AsNb4P3 [C2], under biaxial strain of +1.5% in the (010) plane; DFT-PBEsol; atomic volume 16.2 Å^3/atom
HgLuV [I4mm]; PET-OMat-S (machine-learned potential) (remark: not the ground state); atomic volume 21.4 Å^3/atom